{"formula": "ordered Cd0.125Hg0.5Zn0.375S", "sg": "P3m1", "case": "Al substitutional on Zn (AlZn) (site 3 of 3), site fraction 1/9", "xc": "AM05", "remark": "doubtful: it includes the strain energy of another functional's geometry", "substitution energy [eV]": 0.13}
{"formula": "ScTi2PtN", "sg": "I4/mcm", "case": "(100) surface, 8.5 Å film", "xc": "GAM", "calculated band gap [eV]": 0.00}
{"formula": "tetragonal TlS(101) surface", "sg": "I4/mcm", "case": "t_film = 5.1 Å", "xc": "r2SCAN", "ionization potential [eV]": 5.13}
{"formula": "ScAuIn(11-20) surface", "sg": "P-6m2", "case": "t_film = 11.6 Å", "xc": "PBEsol", "surface energy [J/m2]": 1.33}